Compound, Space group, Theory, Au 5d orbital occupancy per atom, Occupied Au 5d band center relative to the Fermi level [eV], Zn 3d orbital occupancy per atom, Occupied Zn 3d band center relative to the Fermi level [eV]
Zn9Au6Ca2, #191, DFT-r2SCAN, 9.8, -5.02, 10, -7.76